{"formula": "LaNi3H6", "sg": "R-3m", "xc": "r2SCAN meta-GGA", "highest zone-centre vibrational wavenumber excluding the longitudinal-optical (LO) shift [cm-1]": 1406, "lowest optical phonon frequency [cm-1]": -92}